Computed values

a single Ni adatom on a pseudomorphic monolayer Ni film on Cu(111) was studied in transition-state theory on RPBE with PBEsol's prefactor (remark: not checked against measurements; the added element's arrangement is assumed; only a scale, as the barrier is under 3 kT), where its adatom hop rate per path along the easy diffusion direction at 250 °C equals 3.5e+11 s⁻¹ and its adatom hop rate per path along the easy diffusion direction at 400 °C equals 5.7e+11 s⁻¹. Within transition-state theory on r2SCAN+rVV10, a Ru adatom on a pseudomorphic monolayer of Mo on Ru(0001) (remark: not checked against measurements; the added element's arrangement is assumed) is found to have an adatom hop rate per path along the easy diffusion direction at 25 °C of 180000 s⁻¹, an adatom hop rate per path along the easy diffusion direction at 100 °C of 5e+06 s⁻¹, an adatom hop rate per path along the easy diffusion direction at 250 °C of 2.2e+08 s⁻¹ and an adatom hop rate per path along the easy diffusion direction at 400 °C of 1.8e+09 s⁻¹.